When tetragonal hafnium zirconium nitride Hf4ZrN5 (No. 139) (-2% biaxial strain in the (001) plane) is calculated with DFT-LDA, the density of states N(E) averaged over approximately E_F ± 0.2 eV is 0.285 states/eV per atom and the average in-plane stress (tensile positive) is -17.14 GPa.
We ran r2SCAN meta-GGA on NbCoCu (Imma) (-1.6% biaxial strain in the (001) plane) and found that its density of states N(E) averaged over approximately E_F ± 0.2 eV is 0.931 states/eV per atom, its spin polarization ratio near the Fermi energy is 11.61 % and its largest local spin magnetic moment μ_spin is 1.405 μB.
When hexagonal cadmium mercury bismuth fluoride CdHgBiF (No. 187) is calculated with PBE+D3(BJ), the density of states N(E) averaged over approximately E_F ± 0.2 eV is 0.233 states/eV per atom and the average Fermi velocity is 6.062 10⁵ m/s.
We ran DFT (PBEsol) on monoclinic cobalt iron boride CoFe3B4 (No. 6) (-3.6% biaxial strain in the (010) plane, other dimensions held) and found that its density of states N(E) averaged over approximately E_F ± 0.2 eV is 0.727 states/eV per atom, its spin polarization ratio near the Fermi energy is -72.33 % and its largest local spin magnetic moment μ_spin is 1.044 μB.